First-principles data

DFT-PBEsol predicts that a film with its surfaces parallel to the (10-10) planes of AuYbSb (ca. 8 Å thick, outermost gold exchanged for copper) (remark: 4f levels left out) has an electron affinity of 4.1 eV. DFT-r2SCAN gives Au3Pt [P-6m2, No. 187] a lattice constant a of 2.844 Å, a lattice constant c of 9.671 Å, a density of 19.27 g/cm³, a mean distance to the nearest neighbour of 2.844 Å and a shortest distance between two atoms of 2.844 Å. HSE12 gives a sheet of SiTe2 a theoretical widest gap near the Fermi level of 2.589 eV and a theoretical gap between filled and empty levels of 2.589 eV. HSE06+D3(BJ) predicts that a neutral S vacancy (site 6 of 8) in TaW2MoS8 [P1] (24-atom cell) (remark: doubtful: the average over energy may be far from the value at the Fermi level itself, and can even change the other way) has a density of states within about 0.4 eV of the Fermi level of 0.075 states/eV per atom. PBEsol+DMFT gives Co4LaCaAs4(101) [P4/mmm, No. 123] (3.7 Å thin film) a largest lasting moment of a d shell in the paramagnet of 0.682 μB, a largest instantaneous moment of a d shell of 1.515 μB and a mass enhancement of the quasiparticles of 1.950. DFT-PBEsol predicts that La6TaO12 [R-3] has a density of states within about 0.4 eV of the Fermi level of 0.845 states/eV per atom. DFT-r2SCAN predicts that RhNiF6 [R-3, No. 148] has a lattice constant a of 4.916 Å and a lattice constant c of 13.47 Å. DFT-HSE06 gives NiF3(11-20) [R-3, No. 148] (7.2 Å thin film) an electron affinity of 8.4 eV. DFT-PBEsol gives Al2Sc [P6/mmm, No. 191] a volume of 18 Å³/atom. r2SCAN+SOC predicts that the (10-10) surface of NbTi2C3 [P-3m1] (10.7 Å film) has a theoretical band gap of 0.0 eV. HISS gives V8N(100) [P42/mnm, No. 136] (12.9 Å thin film) a density of states within about 0.2 eV of the Fermi level of 0.664 states/eV per atom. DFT-r2SCAN predicts that NaBTiO4 [I-4, No. 82] (remark: doubtful) has a mean electron effective mass of 4.55 m_e.